Computed values

We ran GGA-PBEsol on the band of the Si-O stretch of OH bonded to Si (mixed with the motion of the slab's own bonds; one mode per cell) at the reacting site after the step O-HfCl3* + H2Se → O-HfCl2(SeH)* + HCl (earlier: HfCl4 binds at O-H and loses Cl as HCl) on α-cristobalite SiO2(101) with a single-silanol density of 4.9 nm⁻² (cell covering 1.6 square nanometres) (remark: not checked against measurements; the product may have lower forms; rough, from few k-points) and found that its in-plane infrared intensity I_x + I_y per cell is 170 km/mol.

We ran GGA-PBEsol on the band of the O-H stretch of hydrogen-bonded OH bonded to two Zn (one mode per cell) at the reacting site before the step O-H* + O-WF5* → (O)2WF4* + HF (earlier: WF6 binds at O-H and loses F as HF) on a-InGaZnO4 terminated by OH at an areal density of 6.9 nm⁻² (cell covering 1.2 square nanometres) (remark: not checked against measurements; one small patch, and a learned potential made the glass) and found that its infrared intensity I_⊥ (per cell, field perpendicular to the surface plane) is 110 km/mol.

When the band of the skeletal bend at W bonded to five F and three Ru (mixed with the Ru-F stretch of F bonded to Ru and W; the lower in wavenumber of 2 such; one mode per cell) at the reacting site after the step WF6 → WF5* + F* on pristine Ru(0001) slab (cell covering 1.0 square nanometres) is calculated with rev-vdW-DF2 (remark: not checked against measurements; the product may have lower forms), the infrared intensity I_⊥ (per cell, field perpendicular to the surface plane) is 1.5 km/mol.

We ran r2SCAN+rVV10 on the band of the antisymmetric Ru-C stretch of CH2 bonded to C and Ru (2 modes per cell) at the reacting site after the step Ru(dmbd)(CO)3 → Ru(dmbd)(CO)2* + CO* (dmbd = 2,3-dimethylbutadiene) on pristine Mo(110) slab (cell covering 1.1 square nanometres) (remark: not checked against measurements; the product may have lower forms) and found that its infrared intensity I_⊥ (per cell, field perpendicular to the surface plane) is 0.8 km/mol.

We ran rev-vdW-DF2 on the band of the C-H stretch of CH2 bonded to C and N (the lower in wavenumber of 2 such; 3 modes per cell) at the reacting site after the step N-H* + Hf(NEtMe)4 → N-Hf(NEtMe)3* + HNEtMe on fully passivated Si(100)-2×1 with one NH2 on each dimer atom along one side of the row and one H on each along the other (cell covering 1.2 square nanometres) (remark: not checked against measurements; the product may have lower forms) and found that its infrared intensity I_⊥ (per cell, field perpendicular to the surface plane) is 50 km/mol.

We ran r2SCAN+rVV10 on the band of the bend of CH bonded to two C and Ru (mixed with the C-C stretch of CH bonded to two C and Ru; the 4th highest in wavenumber of 7 such; one mode per cell) at the reacting site after the step RuCp2 → C10H9Ru* + H* (RuCp2 dissociates at a C-H bond of a ring) on Ir(111) + 1/4 ML O (fcc hollows, 2×2) (cell covering 1.0 square nanometres) (remark: not checked against measurements; the product may have lower forms) and found that its infrared intensity I_⊥ (per cell, field perpendicular to the surface plane) is 0.1 km/mol.

We ran r2SCAN+rVV10 on the band of the symmetric N-H stretch of weakly hydrogen-bonded NH2 bonded to Si (one mode per cell) at the reacting site after the step N-H* + Ru(EtCp)(dmpd) → N-Ru(EtCp)* + Hdmpd (dmpd = 2,4-dimethylpentadienyl) on β-Si3N4(0001) covered with NH2 (6.0 nm⁻²) and NH (6.0 nm⁻²) (cell covering 1.5 square nanometres) (remark: not checked against measurements; the product may have lower forms) and found that its infrared intensity I_⊥ (per cell, field perpendicular to the surface plane) is 20 km/mol.

We ran GGA-PBEsol on the band of the umbrella of CH3 bonded to N (mixed with the antisymmetric deformation of CH3 bonded to N; 6 modes per cell) at the reacting site after the step Ge-H* + Hf(NMe2)4 → Ge-Hf(NMe2)3* + HNMe2 on Ge(111), with one H on each top Ge atom (1.2 nm² cell) (remark: not checked against measurements; the product may have lower forms) and found that its infrared intensity I_⊥ (per cell, field perpendicular to the surface plane) is 8.1 km/mol.